Simulation summary

Hg2Cd2GeS6 in Cc, (201) surface by r2SCAN+rVV10 → surface energy 0.51 J m⁻²